DFT results

A Ge atom (in GeH3; bonded to 3 H, and to Ge of the surface) of reacted GeH4 (split into GeH3 (on Ge) and H (on Ge)) on pristine p(2×2)-reconstructed Ge(100) with buckled dimers (coverage 0.78 per nm²) was studied in r²SCAN ΔSCF on r²SCAN+rVV10 geometries (remark: its lab check passed, but had no case like this; a 3p hole stands in for the 3d one; other products may be lower), where its core-level Ge 3d5/2 binding energy (from the vacuum level of the adsorbate-free surface, calibrated to one measured line) equals 34.82 eV, its core-level Ge 3d5/2 binding-energy shift (relative to the substrate's own line) equals 1.02 eV, its initial-state part of the Ge 3d5/2 shift (relative to the substrate's own line) equals 0.04 eV and its final-state (screening) part of the Ge 3d5/2 shift (relative to the substrate's own line) equals 0.98 eV.

A surface Ge atom (bonded to H and 2 Ge, and to Ga of the adsorbate; 0.2 Å above the adsorbate-free surface's top heavy atom) beside reacted GaMe3 (split into C2H6Ga (on Ge) and CH3 (on Si)) on H-terminated Si0.5Ge0.5(100)-(2×1) (one H per dimer atom) (coverage 0.82 per nm²) was studied in PBEsol ΔSCF on r²SCAN+rVV10 geometries (remark: its lab check passed, but had no case like this; one random arrangement of the alloy; a 3p hole stands in for the 3d one; other products may be lower), where its core-level Ge 3d5/2 binding energy (from the vacuum level of the adsorbate-free surface, calibrated to one measured line) equals 33.69 eV and its core-level Ge 3d5/2 binding-energy shift (relative to the substrate's own line) equals 0.00 eV.